DFT results

Within r2SCAN+rVV10, initially clean Mo(100) after adsorption of 2.5 Cl atoms per nm² (cell area 0.79 nm²) (remark: from a provisional projection; r2SCAN+rVV10's magnetism here may be an artefact) is found to have a mean ICOHP of the intact back bonds to Mo before the modification (surface Mo bonded to 1 Cl of the added atoms) of -2.18 eV and a mean ICOHP of the intact back bonds to Mo after the modification (surface Mo bonded to 1 Cl of the added atoms) of -1.93 eV.